Simulation summary

When the neutral point defect Va_Ni (next to 8 Co and 4 Ni) in AgNi3Co4 (space group P2/m) (simulation box of 32 atoms) is calculated with r²SCAN+rVV10, the D(E) averaged from about 0.4 eV below to about 0.4 eV above EF is 0.901 states/eV per atom, the spin polarization around the Fermi energy is -69.62 %, the total magnetization of the cell is 38.09 μB and the largest single-site spin moment (m_max) is 2.069 μB.
We ran r²SCAN+SOC on the neutral point defect Hf_i in Hf3Si2 (space group P4/mbm) (simulation box of 30 atoms) and found that its D(E) averaged from about 0.4 eV below to about 0.4 eV above EF is 0.466 states/eV per atom.
We ran LDA on the neutral point defect Pd_Ni in Ni4PdSc (space group F-43m) (simulation box of 24 atoms) and found that its D(E) averaged from about 0.4 eV below to about 0.4 eV above EF is 1.255 states/eV per atom.
When the point defect As_Ge (9-fold site) in Co2NiGe2 (space group Pmma) (substituted fraction x = 1/12) is calculated with r2SCAN, the D(E) averaged from about 0.4 eV below to about 0.4 eV above EF is 0.646 states/eV per atom.
We ran HSE06 on the neutral point defect Va_Sb in SnAuPd2Sb (space group P3m1) (simulation box of 30 atoms) and found that its D(E) averaged from about 0.4 eV below to about 0.4 eV above EF is 0.282 states/eV per atom.
When AlNiCoNb (space group F-43m) is calculated with TM, the D(E) averaged from about 0.4 eV below to about 0.4 eV above EF is 0.766 states/eV per atom, the spin polarization around the Fermi energy is -37.94 % and the largest single-site spin moment (m_max) is 0.966 μB.
We ran mBEEF on the point defect Mn_Ti in Ti2Si3 (space group P6_3/mmc) (substituted fraction x = 1/16) and found that its D(E) averaged from about 0.4 eV below to about 0.4 eV above EF is 0.486 states/eV per atom, its spin polarization around the Fermi energy is 2.16 %, its total magnetization of the cell is 3.279 μB and its largest single-site spin moment (m_max) is 3.287 μB.
When the neutral point defect Ta_W (14-fold site) in Mo2W3Ta2 (space group C2/m) (simulation box of 28 atoms) is calculated with r2SCAN, the D(E) averaged from about 0.4 eV below to about 0.4 eV above EF is 0.535 states/eV per atom.
We ran HSE12 on the neutral point defect Va_La in Zn4La (space group Cmcm) (simulation box of 30 atoms) and found that its D(E) averaged from about 0.4 eV below to about 0.4 eV above EF is 0.452 states/eV per atom.
When the neutral point defect As_Sn in SnAs (space group I4mm) (simulation box of 32 atoms) is calculated with HSE06, the D(E) averaged from about 0.4 eV below to about 0.4 eV above EF is 0.239 states/eV per atom.
We ran LDA on the neutral point defect In_Au (site 2 of 3) in InAu5 (space group P2/m) (simulation box of 36 atoms) and found that its D(E) averaged from about 0.4 eV below to about 0.4 eV above EF is 0.293 states/eV per atom.
When ZrFeMnSi2 (space group I-4m2) is calculated with TM, the D(E) averaged from about 0.4 eV below to about 0.4 eV above EF is 0.602 states/eV per atom, the spin polarization around the Fermi energy is -18.18 % and the largest single-site spin moment (m_max) is 2.415 μB.
We ran r²SCAN+D3(BJ) on the neutral point defect Zn_Cu (next to 10 Cu and 2 Zn) in ZnCu7 (space group Fm-3m) (simulation box of 32 atoms) and found that its D(E) averaged from about 0.4 eV below to about 0.4 eV above EF is 0.268 states/eV per atom.
We ran TM on the point defect Zn_Co (site 9 of 11) in Pd3Co11 (space group P3m1) (with 9.09% zinc) and found that its D(E) averaged from about 0.4 eV below to about 0.4 eV above EF is 0.823 states/eV per atom, its spin polarization around the Fermi energy is -57.68 %, its total magnetization of the cell is 17.74 μB and its largest single-site spin moment (m_max) is 1.814 μB.
We ran r2SCAN on the neutral point defect Fe_Si in Fe3Si (space group P4/mmm) (simulation box of 32 atoms) and found that its D(E) averaged from about 0.4 eV below to about 0.4 eV above EF is 0.739 states/eV per atom, its spin polarization around the Fermi energy is -27.85 %, its total magnetization of the cell is 54.09 μB and its largest single-site spin moment (m_max) is 2.627 μB.
When the neutral point defect Se_Sb (next to 1 S) in Sb6S2Se2Te5 (space group P-1) (simulation box of 30 atoms) is calculated with HISS, the D(E) averaged from about 0.4 eV below to about 0.4 eV above EF is 0.116 states/eV per atom.